Simulation summary

Crystal & Space group & System & Theory & Remark & Result \\
\hline
MgZn4O5 & R3m & - & PBE & - & a-axis length 3.267 Å; c lattice constant 39.90 Å \\
TaMo & Cmmm & Nb substituting for Ta, 1 in 16 & PBEsol & - & substitutional energy 0.0 eV \\
Co3Ru & P6_3/mmc & (0001) face, 8.0 Å film & r2SCAN & doubtful & electron work function 5.0 eV \\
Mg2OsH6 & Fm-3m & Sr atom occupying a Mg lattice site, 1 in 8 & vdW-DF-C09 & - & calculated width of the largest electronic gap close to EF 3.135 eV; calculated E_LUMO − E_HOMO 3.135 eV \\